DFT results

Ti in P6_3/mmc, hexagonal, Ir diffusing interstitially; optB86b-vdW on r2SCAN geometries (remark: not checked against measurements; activation energies built on it missed their lab check); migration energy for three-dimensional diffusion 0.29 eV
Cu in Fm-3m, solute Zn on the (100) surface, unreconstructed, with the step along [011], on the vicinal (9 -1 1) surface with terraces 11.4 Å wide, one Zn per 7.6 Å of step, with Zn in place of a step-edge Cu atom; DFT-PBEsol; z − z(unrelaxed step edge) -0.01 Å; lateral offset from the unrelaxed step edge toward the lower terrace -0.02 Å; minimum Zn-Cu distance 2.51 Å
monoclinic HfO2 in P2_1/c, monoclinic, S_O-Ta_Hf pair, charge 0, spin 1/2, on the O site with 3 Hf at a mean 2.08 Å, about C1 symmetry, nucleus: Ta with 6 O at 2.08 to 2.21 Å and 1 S at 2.32 Å, part of the defect and with the most spin; DFT-HSE06 (remark: transition-metal guests' couplings missed their lab check; much of the isotropic part may be the PAW potential's error; the PAW potential made test molecules' isotropic parts too large; the orbital term is left out, and may be large; the isotropic part lacks core polarization; in a test radical the isotropic part was over 25% off the all-electron value); isotropic hyperfine interaction parameter for tantalum-181 -402 MHz
amorphous gallium-zinc oxide (1:5 Ga:Zn), Zn atom (neighbours O at 2.00, 2.08 and 2.19 Å; H at 1.69 Å; nearest metal Zn at 2.71 Å; 1.69 Å from the defect) at an O vacancy with one H 2.8 Å away (charge -1; as H on metal; the missing O was bonded to 1 Ga and 2 Zn; the metals nearest to the vacant site are Zn at 1.5 Å, Ga at 1.6 Å, Zn at 1.9 Å, Zn at 3.2 Å and Zn at 3.5 Å); DFT-r2SCAN (remark: not checked against measurements; a learned potential made the glass; metals trap two of the electrons, and in HSE06 such forms are almost never as stable as charge +1; without the cell's charged background, about 0.2 eV higher per unit of positive charge; with the core hole its sign may differ); initial-state Zn 1s core-level binding energy shift relative to the Zn average in the defect-free film 0.62 eV; initial-state Zn 1s core-level shift (CLS) from the same atom's binding energy in the pristine structure 0.17 eV
V_O centre in the near-interface region of the SiO2/4H-SiC(11-20) system, 3.2 Å into the amorphous SiO2 from interface 1, total charge 0, reaction: Si-Si + H2 → Si-H + H-Si; r2SCAN+rVV10 (remark: one path at one site in one model; may include a change elsewhere in the stack; not checked against measurements); ETS − EIS 2.64 eV; activation energy of the reverse reaction 2.68 eV; ΔE = E_final − E_initial -0.04 eV
wet-etch step in which aqueous F⁻ breaks the Si-O bond of the SiO2 cluster model SiF3-OSi(OH)3, 6 additional explicit water molecules, 1 M etchant, associative mechanism; r2SCAN-D4/SMD//B3LYP-D4 (remark: this method missed its lab check); Gibbs free energy of the fourth intermediate (adduct) relative to the separated reactants at 25 °C -35.5 kJ mol⁻¹; ΔG(TS5, Si-O breaking) at 25 °C relative to separated reactants -24.2 kJ mol⁻¹; ΔG(separated reactants → product complex) at 25 °C -39.6 kJ mol⁻¹
SiH(CH3)3 adsorbed on Ru(0001) precovered with 2.5 acac per nm², 1.59 nm² cell, acac: acetylacetonate; r2SCAN+rVV10//rev-vdW-DF2 (remark: the same calculation in rev-vdW-DF2 missed its lab check on clean surfaces; it may split as it lands; the clean surface's cell may differ in width); change in adsorption energy relative to the clean surface (positive = weaker binding) 0.12 eV
amorphous multicomponent oxide with In, Ga and Zn cations in a mole ratio of 3:1:1, Zn atom (bonded to 4 O; 2.77 Å from the defect) at an O vacancy with one H 4.0 Å away (charge -1; as H on metal; the missing O was bonded to 2 In and 2 Zn; the metals nearest to the vacant site are Ga at 1.6 Å, In at 1.6 Å, Zn at 2.1 Å, Ga at 3.2 Å and Zn at 3.4 Å); HSE06 on r2SCAN geometries (remark: such values missed their lab check; a learned potential made the glass; it may ionize in a larger cell; metals trap two of the electrons, and in HSE06 such forms are almost never as stable as charge +1); electric quadrupole interaction constant C_Q(⁶⁷Zn) 31.6 MHz
Al in place of Hf paired with a vacancy of O at the head-to-tail 90° domain wall on (011) in polar orthorhombic (Pca21) HfO2, a twin that exchanges b and c, by the operation (a,c,b), charge +1, defect at (0.5, 0, 0.5) and (0.25, -0.25, 0.75) of the non-polar parent's cell, 3-fold O site, one defect per 74 Å² of wall; HSE06 on r2SCAN+rVV10 geometries (remark: not checked against measurements; the periodic cell distorts the wall's potential step; the wall slides freely from some places; uncorrected for its images' field, which can attract the wall); defect binding energy at the domain wall, where positive values favor binding 0.419 eV
amorphous indium-zinc oxide (1:2 In:Zn), Zn atom (bonded to 4 O; to 5 O without the defect; 2.03 Å from the defect) at an O vacancy (charge +2; the missing O was bonded to 1 In and 3 Zn; nearest metals Zn at 2.0 Å, Zn at 2.1 Å, Zn at 2.5 Å, In at 2.8 Å and In at 2.9 Å); HSE06 on r2SCAN geometries (remark: such values missed their lab check; a learned potential made the glass; includes a lasting rearrangement of the glass); electric quadrupole interaction constant C_Q(⁶⁷Zn) -18.9 MHz
TiSi2 in P6_222, hexagonal, C40-type structure, fully relaxed shear deformation in the (11-21)[-12-1-3] system; RPBE; true shear stress at a shear strain of 21% 13.8 GPa; true shear stress at a shear strain of 24.5% 14.5 GPa; true shear stress at a shear strain of 28% 14.3 GPa; true shear stress at a shear strain of 31.5% 7.40 GPa
hydroxylated anatase TiO2(001), OH_t density = 4.7 nm⁻² (t = terminal), reaction O-H* + O-TiF3* → (O)2TiF2* + HF (later ligand exchange; following O-H* + TiF4 → O-TiF3* + HF; the grafted Ti is bonded to one O and one OH of the surface), 1.28 nm² supercell; HSE06-D3(BJ)//r2SCAN+rVV10 (remark: r2SCAN+rVV10 missed its lab check on barriers); activation energy 0.64 eV; Eb,rev referenced to the adsorbed products 0.22 eV; energetic span of the reaction path, desorption included (largest rise from any state to a later one) 0.72 eV
amorphous In-Ga-Zn oxide (In:Ga:Zn = 5:1:3), O atom (of a hydroxyl; neighbours Ga at 1.97 Å (which has 4 O), In at 2.16 Å (5 O), Zn at 2.35 Å (5 O); H at 0.994 Å; 0.99 Å from the defect) at interstitial H (charge +1; as a hydroxyl; nearest metals Ga at 2.3 Å, In at 2.5 Å, Ga at 2.8 Å, In at 2.9 Å and Zn at 3.0 Å), 1 eV broadening, energy scale calibrated to ZnO's measured peak; LAK with a full core hole on r2SCAN geometries (remark: such values missed their lab check; a learned potential made the glass; includes a lasting rearrangement of the glass); O K-edge absorption onset at a cross section of 0.25 Mb 533.86 eV; spectral centroid Ec of the oxygen K-edge absorption in the range 528 to 548 eV 539.38 eV; energy position of peak 1 of 2 in the O K-edge X-ray absorption near-edge structure 536.8 eV; O K-edge absorption peak energy (2nd of 2 peaks) 539.7 eV
wurtzite GaN in P6_3mc, hexagonal, Be_Ga-P_N pair, q = -1; DFT-r2SCAN; average partial charge from Bader analysis of 2 nitrogen atoms 2.2 Å away from the defect center -1.74 e; Bader partial charge q on one nitrogen atom lying 2.3 Å from the defect center -1.74 e; average partial charge from Bader analysis of 3 gallium atoms 2.8 Å away from the defect center 1.41 e; Bader partial charge q on one gallium atom lying 3.0 Å from the defect center 1.62 e; Bader partial charge q on one nitrogen atom lying 3.2 Å from the defect center -1.61 e; average partial charge from Bader analysis of 3 gallium atoms 3.2 Å away from the defect center 1.61 e
aqueous reaction Zr(OSiH3)2(OH)-OSiH3 + F⁻ (Zr–O cleavage, Zr silicate cluster model), 3 additional explicit water molecules, 1 M etchant, pathway in which the metal first binds the incoming group; ωB97M-V/C-PCM//B3LYP-D4 (remark: this method missed its lab check; includes the metal's uptake of water; the metal may hold too few waters; forms with a further bridge, which can be much lower, were left out); relative Gibbs energy of the pre-reactive complex (25 °C, separated reactants as zero) -51.7 kJ mol⁻¹; G_rel of the 1st TS (forming Zr–F bond, 25 °C, zero at separated reactants) -21.4 kJ mol⁻¹; ΔG(INT1) at 25 °C relative to separated reactants (scissile bond intact, incoming non-water ligand coordinated to the metal) -89.9 kJ mol⁻¹; G(TS2, 2 H transfers) − G(separated reactants) at 25 °C -45.7 kJ mol⁻¹; free energy of intermediate 2, with the bond unbroken and a new non-aqua ligand on the metal centre, relative to the isolated reactants at 25 °C -60.0 kJ mol⁻¹; Gibbs free energy of TS3 (Zr-O bond cleavage) relative to the separated reactants at 25 °C -23.7 kJ mol⁻¹
wurtzite AlN in P63mc, Al on N's site, net spin 0 μB at charge +4 and 1 μB at charge +3; DFT-HSE06 (remark: the same atoms are lower as another defect; one charge is never the lowest (negative U); an unsure charge correction; one vibration describes it poorly; such barriers missed their lab check, and real ones can be far lower); Marcus barrier for electron capture in charge state +4 0.60 eV; ΔEb for hole capture, q = +3 (classical, from potential energy curves along the configuration coordinate) 0.62 eV; Marcus barrier for valence-band hole capture by the +3 charge state 0.29 eV
Li/Ga co-doped rocksalt ZnO with 16.7% Li and 16.7% Ga on the cation sites, σ = 0, single SQS configuration, Zn32Li8Ga8O48; r2SCAN+rVV10; O effective coordination number 5.8; average bond length of O 2.095 Å
amorphous Ga-Zn oxide (Ga:Zn = 2:1), O atom (of a hydroxyl; neighbours Zn at 1.89 Å (which has 4 O), Zn at 1.89 Å (4 O); H at 0.992 Å; 0.99 Å from the defect) at interstitial H (charge +1; as a hydroxyl; nearest metals Zn at 2.3 Å, Ga at 2.4 Å, Zn at 2.5 Å, Ga at 2.7 Å and Ga at 3.2 Å); DFT-r2SCAN (remark: not checked against measurements; a learned potential made the glass; includes a lasting rearrangement of the glass; without the cell's charged background, about 0.2 eV higher per unit of positive charge; with the core hole its sign may differ); initial-state O 1s core-level binding energy shift relative to the O average in the defect-free film 0.14 eV; initial-state O 1s core-level shift (CLS) from the same atom's binding energy in the pristine structure -0.23 eV
gaseous Co(OSi(OH)3)Cp; ωB97M-V//ωB97X-D3(BJ); doublet energy relative to the quartet state 37.3 kJ mol⁻¹
Si2Cl6* → SiCl2SiCl3* + Cl* on Si-terminated Mo3Si(110) with 8.9 Si/nm² preadsorbed, supercell area of 1.35 nm²; harmonic transition-state theory on optB88-vdW//rev-vdW-DF2 (remark: the same calculation in rev-vdW-DF2 missed its lab check on clean surfaces' barriers; the saddle is mainly another motion than the bond's breaking; may be too fast, as any rise to the separated fragments isn't counted); lg(k_fwd/s⁻¹) at 200 °C 6.4; lg(k_fwd/s⁻¹) at 300 °C 7.4; lg(k_fwd/s⁻¹) at 400 °C 8.1; log10 of the reaction probability per incident gas molecule at 300 °C -3.2
H interstitial near the Si2N2O–Si(001) interface, 8.4 Å into Si from interface 1, q=+1 bonding 2 Si, q=-1 bonding 1 Si, EF at VBM(Si), H2 molecule reservoir; HISS (remark: one site in one model; not checked against measurements); E_f (q = +1) 0.62 eV; E_f (q = 0) 1.86 eV; E_f (q = -1) 2.85 eV
nitrogen on the oxygen site near the interface of a-HfO2 on a-InGa3Zn2O8, at a depth of 5.5 Å in amorphous HfO2 from interface 1, 4-fold coordinated by Hf; DFT-HSE06 (remark: one site in one model; includes a wider rearrangement of the stack; this method missed its lab check; includes rebonding); mass-weighted displacement ΔQ between charge states +2 and -1 21.5 amu^½ Å
amorphous ZnSnO3, one Ne atom, at one cell's lowest site, centred 2.23 Å from the nearest atom of the undisturbed glass, closest contact Ne to O 2.47 Å, at rest; r2SCAN+rVV10 (remark: a learned potential made the glass; a lower site may be missing); Ne Bader charge -0.06 e; maximum displacement d_max of any glass atom 0.26 Å; distortion energy of the glass matrix 0.15 eV
GaAs in F-43m, cubic, Bi_As at the As core of the vacancy-type Frank partial dislocation, partial with b = 1/3⟨111⟩ bounding a (111) stacking fault, ξ ∥ ⟨110⟩, lowest-energy core of those found, 1 defect per 16.0 Å of line length; DFT-r2SCAN (remark: this method missed its lab check in Si; the clean core has a lower form, which was corrected for); binding energy to the dislocation in charge state 0 (positive = attractive) 0.83 eV